Computed values

optB88-vdW//rev-vdW-DF2 gives the reaction CH3C(CH)CHC(CH2)CH2* + O* → CH3C(C)CHC(CH2)CH2* + OH* on Ru(10-15) (remark: the same calculation in rev-vdW-DF2 missed its lab check) a barrier height from the separately adsorbed reactants of 1.17 eV.
HISS predicts that oxygen interstitial close to the amorphous Al₂O₃/amorphous InGaZn₄O₇ interface (interface #2, 0.6 Å into a-InGaZn₄O₇, bonds: In ×1, O ×1, Zn ×1 for charge 0 and Al ×1, In ×2, Zn ×1 for charge -2) (remark: one site in one model; a metastable level in HSE06; not converged with the cell's size; the same calculation in HSE06 missed its lab check) has a (-1/-2) charge transition level above the a-InGaZn₄O₇ VBM of 1.90 eV.
DD-r²SCAN predicts that C on Si's site next to interstitial H in diamond cubic Si (Fd-3m) (net spin 0 μB at charge +1 and 1 μB at charge 0) (remark: such values missed their lab check) has an Eem for electron capture at q = +1 (vertical, if radiative) of 0.92 eV, a vertical optical transition energy for electron ionization at q = 0 of 1.10 eV and a vertical photoionization energy for hole emission from charge state +1 of 0.23 eV.
HSE06 on r²SCAN geometries gives an O atom (bonded to 1 In and 2 Ga at 1.81 to 2.10 Å) in a-InGaZnO₄ cooled at a rate of 3 × 10¹² K/s (quenched structure 3, no defects) (remark: such values missed their lab check; a learned potential made the glass) a ¹⁷O quadrupole coupling C_Q (eQV_zz/h) of 3.87 MHz.
RPBE + a wind-force scattering model predicts that a single Al self-diffusion hop by the vacancy mechanism in orthorhombic Al₃Ni₅ (#65) (migration between symmetry-equivalent Al sites at Wyckoff position 4j, jump length 3.28 Å, vector (0, -0.44, 0) in lattice coordinates, a < b setting) (remark: the same calculation in r2SCAN missed its lab check; its sign is often wrong in transition metals) has an electron-wind parameter K = ρZ_wind for I ∥ jump vector, counted negative when the wind drives the atom along the electron flow of 103 μΩ-cm.
r²SCAN+rVV10 predicts that initially bare anatase TiO2(101), after adsorbing 0.9 HCl per nm² (1.16 nm² cell) (remark: from a provisional projection) has an average Cl–Ti ICOHP of added Cl bonded to 1 Ti of -4.01 eV and a mean ICOBI per Cl–Ti bond, added Cl with 1 Ti neighbours of 0.81.
r²SCAN+rVV10 predicts that CF3COOH adsorbed on amorphous SiO2 with 2.1 OSiMe3 and 2.1 OH per nm² (coverage 0.69 per nm², reacted: C3H4O2F3 (with CH3 from the surface, on Si)) (remark: not checked against measurements; one small patch, and a learned potential made the glass; the surface is metastable, as it has a lower form; other products may be lower) has an adsorption energy of the reacted state relative to the gas-phase molecule (negative if exothermic) of -1.72 eV.
RPBE//rev-vdW-DF2 predicts that the reaction SiClI3* → SiI3* + Cl* on Si-terminated MnP-type RhSi(011) (axes b < a < c) (remark: the path may rise further; only an estimate, as no saddle converged; a reactant or product has no intact minimum; the reactant is unbound in this method, so this means little) has a reaction barrier measured from the adsorbed reactant of 0.03 eV.
LAK + Landauer transport gives the asymmetric 44.4° grain boundary (1 -11 5)/(-1 -1 1) (Σ21) in fcc Cu (remark: the same calculation in r2SCAN missed its lab check) a resistance-area product of 0.213 fΩ m², a mean electron reflectivity seen from the (1 1̄1 5) grain of 20.8 %, a mean electron reflectivity seen from the (1̄ 1̄ 1) grain of 18.1 % and a G/A (Landauer) of 0.9134 ×10¹⁵ S/m².
hybrid DFT (HSE06) predicts that V_O near the SiO₂/Si₃N₄ interface (site in the amorphous SiO₂ film, 4.1 Å off interface 2, CN = 2 (Si), electron chemical potential at the a-Si₃N₄ VBM, with respect to O₂ molecules) (remark: one site in one model; not checked against measurements) has a defect formation energy in charge state +1 of 4.52 eV and a defect formation energy in charge state 0 of 6.50 eV.
r²SCAN+rVV10 gives the reaction Mo(PhEt)2 → C16H19Mo* + H* (by C-H scission; Mo(PhEt)2 = bis(ethylbenzene)molybdenum) at a full inhibitor layer of aniline (bound by aniline → C6H6N* + ½ H2; 2.6 per nm²), less one molecule per cell, on bare Mo(110) (1.54 nm² cell) (remark: a spectator ligand has slipped on or left its metal) a Bader partial charge on the reacting Mo atom in the transition-state structure of 0.24 e, a Bader partial charge on the reacting C atom in the transition-state structure of -0.38 e and a Bader partial charge on the reacting H atom in the transition-state structure of -0.12 e.
DFT (r2SCAN) predicts that the oxygen–oxygen complex (Oᵢ–Oᵢ) in alpha-aluminium oxide (#167) (charge 0, C2 symmetry, local vibrational mode: the highest of 4 found about its light atoms) (remark: its lab check passed, but had no case like this; the structure may be metastable in r2SCAN) has a harmonic frequency ω of 1268 cm-1 and a vibrational frequency in the harmonic approximation with both oxygen atoms of the defect as oxygen-18 rather than oxygen-16 of 1233 cm-1.
r²SCAN+rVV10 on rev-vdW-DF2 geometries predicts that an ordered monolayer of the sulfonic acid C6H6O3S (R-SO3H → RSO3* + H*, R = phenyl, H* on a surface anion) on clean Cu₂O(111) surface (remark: not checked against measurements; a non-stoichiometric surface may be more stable; a small difference, which magnifies errors; at one density or more, not every molecule is bonded to the surface; at one density or more, protons moved, so the layer isn't quite the equation's product; at one density or more, includes a rearrangement of the surface) has an energy change per molecule added on taking the packing density from 3.23 to 4.84 per nm² (negative if energy is released) of -0.9 eV.
DFT (r2SCAN) gives substitutional Fe solute on the Ga site at a coherent (111) twin boundary in cubic gallium(III) antimonide (GaSb) (#216) (rotational twin, defect charge q = 0) a magnetic moment of Fe at the site nearest the fault plane of 3.58 μ_B and a local magnetic moment on Fe in the bulk-like region away from the fault of 3.58 μ_B.
RPBE + transition-state theory with r²SCAN vibrations gives Si_Pt-V_Pt pair in tetragonal diplatinum silicide (Pt₂Si) (#139) (remark: the same calculation in r2SCAN missed its lab check on diffusion in compounds; a lower path may exist) a log₁₀(Dd / cm² s⁻¹) of the defect itself at 300 °C, perpendicular to the c axis of -9.4.
ωB97M-V/SMD//B3LYP-D4 predicts that the first transition state in the aqueous cleavage of the Si-Si bond of Si(SiH3)F2-SiH3 (a cluster model of silicon) by HF2⁻ (3 further explicit waters, etchant at 1 mol/L, associative path; at this point: Si-F forms) (remark: the vibrations don't confirm a saddle) has a Si(central)–Si(leaving) Wiberg index of 0.94, a central Si atomic charge (IAO) of 1.17 e, an IAO atomic charge on the departing Si atom of 0.35 e and a Wiberg index for the partially formed Si-F bond of 0.18.